Task: estimate the DFT (LDA) result for LiNbS2 (space group P3m1, trigonal) (remark: doubtful: it includes the strain energy of another functional's geometry).
Answer: energy relative to the P63/mmc order 225.9 meV/atom

Task: estimate the SevenNet-l3i5 (machine-learned potential) result for LiNbO2 (space group P3m1).
Answer: energy relative to the P63/mmc order 211.5 meV/atom

Task: estimate the WC result for CrWN2 (space group P-3m1) (remark: doubtful: it includes the strain energy of another functional's geometry).
Answer: energy relative to the P63/mmc order 42.23 meV/atom